DFT results

Crystal & Symmetry & Case & Functional & Surface energy [J/m2] \\
\hline
SrTl3 & Pm-3m & (111) surface, 8.4 Å film & r2SCAN+SOC & 0.4 \\